Calculated properties

| Crystal | Case | Functional | Remark | Result |
|---|---|---|---|---|
| 2×1-reconstructed Si(100) with both atoms of each dimer terminated by one H apiece | bis(tert-butylimido)bis(dimethylamido)molybdenum adsorbed, 2.36 nm² supercell, gas pressure 10 Pa | transition-state theory on HSE06-D3(BJ)//r2SCAN+rVV10 | not checked against measurements | log10 of the equilibrium fractional coverage by the intact molecule at 250 °C, ignoring reactions -8.3 |
| amorphous MoO3 with 4.1 OH per nm² (a model of molybdenum's native oxide), carrying the product of O-H* + Ru(acac)3 → O-Ru(acac)2* + Hacac | H2 adsorbed, 1.46 nm² supercell, gas pressure 10 Pa | transition-state theory on r2SCAN+rVV10 | not checked against measurements; one patch of a glass that a learned potential made; the precursor's own reaction is doubtful | log10 of the equilibrium fractional coverage by the intact molecule at 250 °C, ignoring reactions -7.4 |
| hydroxylated rutile SnO<sub>2</sub>(110) (4.7 terminal and 4.7 bridging OH per nm²) | Mo(CO)6 adsorbed, 1.29 nm² supercell, gas pressure 10 Pa | transition-state theory on optB88-vdW//r2SCAN+rVV10 | not checked against measurements; sensitive to the slab's thickness | log10 of the equilibrium fractional coverage by the intact molecule at 250 °C, ignoring reactions -8.7 |
| amorphous HfO<sub>2</sub> with 6.7 OH per 100 Å² of surface | (cyclopentadienyl)tris(dimethylamido)zirconium adsorbed on a full inhibitor layer of butanethiol (bound by BuSH + OH* → C4H9S* + H2O; 3.3 per nm²), less one molecule per cell,, 1.19 nm² supercell, gas pressure 10 Pa | transition-state theory on r2SCAN+rVV10 | not checked against measurements; one patch of a glass that a learned potential made; with estimated vibrations | log10 of the equilibrium fractional coverage by the intact molecule at 250 °C, ignoring reactions -6.2 |
| TiN (100), bare | Mo(CO)6 adsorbed on a full inhibitor layer of thiophene (bound by thiophene → C4H3S* + ½ H2; 3.9 per nm²), less one molecule per cell,, 1.78 nm² supercell, gas pressure 10 Pa | transition-state theory on optB88-vdW//r2SCAN+rVV10 | not checked against measurements; with estimated vibrations | log10 of the equilibrium fractional coverage by the intact molecule at 250 °C, ignoring reactions -3.8 |
| bare ruthenium(0001) | tetrakis(dimethylamido)hafnium adsorbed on a full inhibitor layer of butyltrihydroxysilane (bound by Si(nBu)(OH)3 → SiC4H11O3* + ½ H2; 5.1 per nm²), less one molecule per cell,, 1.57 nm² supercell, gas pressure 10 Pa | transition-state theory on rev-vdW-DF2//r2SCAN+rVV10 | not checked against measurements; the reference layer relaxed to a lower form; with estimated vibrations | log10 of the equilibrium fractional coverage by the intact molecule at 250 °C, ignoring reactions -11.0 |
| bare Mo(110) | Mo(CO)6 adsorbed on a full inhibitor layer of hexanethiol (bound by HexSH → C6H13S* + ½ H2; 5.9 per nm²), 1.54 nm² cell, gas at 10 Pa | transition-state theory on optB88-vdW//r2SCAN+rVV10 | not checked against measurements; with estimated vibrations | log10 of the equilibrium fractional coverage by the intact molecule at 250 °C, ignoring reactions -8.7 |
| amorphous SiO<sub>2</sub> slab terminated by 4.1 F per nm² | tetrakis(ethylmethylamido)hafnium adsorbed, 1.45 nm² supercell, gas pressure 10 Pa | transition-state theory on ωB97M-V//r2SCAN+rVV10 | not checked against measurements; one patch of a glass that a learned potential made; the slab has a lower form | log10 of the equilibrium fractional coverage by the intact molecule at 250 °C, ignoring reactions -5.7 |
| bare copper(111) | HfCl4 adsorbed on a full inhibitor layer of 1-hexene (bound by BuCHCH2 → C6H11* + ½ H2; 2.7 per nm²), less one molecule per cell,, 1.48 nm² supercell, gas pressure 10 Pa | transition-state theory on optB88-vdW//r2SCAN+rVV10 | not checked against measurements; the inhibitors move aside, over an unknown barrier; with estimated vibrations | log10 of the equilibrium fractional coverage by the intact molecule at 250 °C, ignoring reactions -0.6 |
| bare cobalt(0001) | tetrakis(dimethylamido)hafnium adsorbed on a full inhibitor layer of butanal (bound by butanal → C4H7O* + ½ H2; 6.1 per nm²), 1.47 nm² supercell, gas pressure 10 Pa | transition-state theory on rev-vdW-DF2//r2SCAN+rVV10 | not checked against measurements; with estimated vibrations | log10 of the equilibrium fractional coverage by the intact molecule at 250 °C, ignoring reactions -11.2 |
| amorphous WO3 with 4.1 OH per nm² (a model of tungsten's native oxide) | tetrakis(dimethylamido)hafnium adsorbed on a full inhibitor layer of butylphosphonic acid (bound by BuPO3H2 + OH* → PC4H10O3* + H2O; 1.4 per nm²), less one molecule per cell,, 1.46 nm² cell, gas at 10 Pa | transition-state theory on r2SCAN+rVV10 | not checked against measurements; one patch of a glass that a learned potential made; with estimated vibrations | log10 of the equilibrium fractional coverage by the intact molecule at 250 °C, ignoring reactions -5.6 |
| Cu<sub>2</sub>O(100) terminated by 5.6 bridging OH per nm² (native Cu oxide model) with the chemisorbed product of MoOF<sub>4</sub> at O-H*, namely O-MoOF<sub>3</sub>*, after HF is eliminated | H2 adsorbed, 1.43 nm² supercell, gas pressure 10 Pa | transition-state theory on r2SCAN+rVV10 | not checked against measurements; the precursor's own reaction is doubtful | log10 of the equilibrium fractional coverage by the intact molecule at 250 °C, ignoring reactions -7.4 |
| bare tungsten(110) | MoO2Br2 adsorbed on a full inhibitor layer of (dimethylamino)trimethylsilane (bound by SiMe3(NMe2) → SiC5H14N* + ½ H2; 2.0 per nm²), less one molecule per cell,, 1.48 nm² supercell, gas pressure 10 Pa | transition-state theory on rev-vdW-DF2//r2SCAN+rVV10 | not checked against measurements; with estimated vibrations | log10 of the equilibrium fractional coverage by the intact molecule at 400 °C, ignoring reactions 0.0 |
| hydroxylated (0001) face of hexagonal wurtzite ZnO with OH in bridging positions at 5.6 groups per nm² | HfCl4 adsorbed on a full inhibitor layer of (dimethylamino)trimethylsilane (bound by SiMe3(NMe2) + H* → SiC3H9* + C2H7N; 2.8 per nm²), less one molecule per cell,, 1.44 nm² supercell, gas pressure 10 Pa | transition-state theory on HSE06-D3(BJ)//r2SCAN+rVV10 | not checked against measurements; the polar slab has an unscreened field; with estimated vibrations | log10 of the equilibrium fractional coverage by the intact molecule at 250 °C, ignoring reactions 0.0 |
| hexagonal-phase La<sub>2</sub>O<sub>3</sub>(0001) hydroxylated to 10.0 OH groups/nm² | tricarbonyl(2,3-dimethylbutadiene)ruthenium adsorbed, 1.20 nm² supercell, gas pressure 10 Pa | transition-state theory on HSE06-D3(BJ)//r2SCAN+rVV10 | not checked against measurements; the slab has a lower form; the surface has many forms, and lower ones may exist | log10 of the equilibrium fractional coverage by the intact molecule at 250 °C, ignoring reactions -4.9 |
| β-Si3N4(0001) with 6.0 OH and 6.0 NH per nm², carrying the product of O-H* + Ru(PhEt)(Et-chd) → O-Ru(PhEt)(Et-chd·H)* | H2 adsorbed, 1.50 nm² supercell, gas pressure 10 Pa | transition-state theory on ωB97M-V//r2SCAN+rVV10 | not checked against measurements; the slab has a lower form | log10 of the equilibrium fractional coverage by the intact molecule at 250 °C, ignoring reactions -7.6 |
| clean c-TaN(100), distorted | MoCl5 adsorbed, 1.54 nm² supercell, gas pressure 10 Pa | transition-state theory on rev-vdW-DF2//r2SCAN+rVV10 | not checked against measurements; a structure isn't fully relaxed; includes a rearrangement of the surface; its electronic state is in doubt; the ideal slab's distortion is peculiar to this cell | log10 of the equilibrium fractional coverage by the intact molecule at 250 °C, ignoring reactions 0.0 |
| TiC (100), bare | bis(ethylcyclopentadienyl)ruthenium adsorbed, 1.21 nm² supercell, gas pressure 10 Pa | transition-state theory on optB88-vdW//r2SCAN+rVV10 | not checked against measurements | log10 of the equilibrium fractional coverage by the intact molecule at 250 °C, ignoring reactions -4.4 |
| bare β-Mo2N(001) | (dimethylamino)trimethylsilane adsorbed, 1.44 nm² cell, gas at 10 Pa | transition-state theory on optB88-vdW//r2SCAN+rVV10 | not checked against measurements; its electronic state is in doubt; r2SCAN+rVV10's magnetism here may be an artefact; the slab has a lower form | log10 of the equilibrium fractional coverage by the intact molecule at 250 °C, ignoring reactions -2.2 |
| native-oxide model for ruthenium consisting of a disordered RuO<sub>2</sub> layer on Ru(0001) with 3.8 OH per square nanometre | H2O adsorbed on a full inhibitor layer of butanethiol (bound by BuSH + OH* → C4H9S* + H2O; 3.8 per nm²), 1.57 nm² supercell, gas pressure 10 Pa | transition-state theory on optB88-vdW//r2SCAN+rVV10 | r2SCAN+rVV10 missed its lab check on layers' densities and losses; its electronic state is in doubt; one patch of a glass that a learned potential made | log10 of the equilibrium fractional coverage by the intact molecule at 250 °C, ignoring reactions -6.0 |
| amorphous Al<sub>2</sub>O<sub>3</sub> with adsorbed O-Mo(PhEt)(PhEt·H)* (OH density 7.2 per nm²) from the addition of bis(ethylbenzene)molybdenum to O-H* with no gas-phase byproduct | H2 adsorbed, 2.22 nm² supercell, gas pressure 10 Pa | transition-state theory on r2SCAN+rVV10 | not checked against measurements; one patch of a glass that a learned potential made; the slab has a lower form | log10 of the equilibrium fractional coverage by the intact molecule at 250 °C, ignoring reactions -7.6 |
| clean NiSi(010) (Pnma setting, b the shortest axis) | bis(ethylcyclopentadienyl)ruthenium adsorbed on a full inhibitor layer of aniline (bound by aniline → C6H6N* + H*; 2.7 per nm²), less one molecule per cell,, 1.13 nm² supercell, gas pressure 10 Pa | transition-state theory on optB88-vdW//r2SCAN+rVV10 | not checked against measurements; crowded by its periodic images; the slab has a lower form; with estimated vibrations | log10 of the equilibrium fractional coverage by the intact molecule at 250 °C, ignoring reactions -0.9 |
| amorphous TiO<sub>2</sub> with adsorbed O-Ru(C<sub>6</sub>H<sub>6</sub>)(chd·H)* (OH density 4.1 per nm²) from the addition of Ru(C<sub>6</sub>H<sub>6</sub>)(chd) to O-H* with no gas-phase byproduct | H2 adsorbed, 1.46 nm² supercell, gas pressure 10 Pa | transition-state theory on optB88-vdW//r2SCAN+rVV10 | not checked against measurements; one patch of a glass that a learned potential made | log10 of the equilibrium fractional coverage by the intact molecule at 250 °C, ignoring reactions -7.4 |